W (Pm-3n, cubic), Fe dissolved | PBEsol on r2SCAN geometries (remark: the same calculation in r2SCAN missed its lab check on differences between solutes) | equilibrium activation energy of diffusion by vacancies, from its most stable site: 6.56 eV